Simulation summary

Formula; Space group; Functional; Magnetization M [Bohr magnetons per atom]
Ti6IrPd; Pm-3; r²SCAN; 0.1
Fe₆MgGe₆; No. 191; r²SCAN; 0.0
Rb3EuSb2O6; P-3m1; r²SCAN; 0.5
InNiAg₂F₈; No. 10; r²SCAN+U; 0.1
Ti₂Am₃NaSb₂O₁₄; No. 12; r²SCAN; 0.8
MgSr₂Ba₅; No. 26; r²SCAN; 0.0
V₃AsN; No. 63; r²SCAN; 0.0
Ti3SbTe3; P63/m; r²SCAN+rVV10; 0.1
CuNaKBr₄; No. 2; r²SCAN+rVV10; 0.0
AlMnNaF₆; No. 163; r²SCAN+U; 0.0
InO₂F₄; No. 12; r²SCAN+rVV10; 0.0
AlPtNiMn; No. 119; r²SCAN; 1.2